Computed values

With PBE, we obtain for CsRbZrCl₆ (F4̄3m) (under uniaxial strain of -1.6% in the [110] direction) a strain energy of 0.448 meV atom⁻¹ and a σ_uniaxial (tensile > 0) of -0.215 GPa.
Calculations on In₆P₅As (C222) ((001) biaxial strain, ε = +3%) with PET-OMAD-S (machine-learned potential) yield a V/N of 26.5 Å³/atom.